{"compound": "C54 TiSi₂ (101) twin boundary with S substituting for Si", "system": "solute loading 1.24 atoms nm⁻², a the shortest axis, c the longest", "method": "RPBE", "remark": "not checked against measurements; the solute's site lies off the boundary plane", "segregation energy from the same sort of site in bulk TiSi₂ (negative if bound) at the most stable site [eV]": 0.12}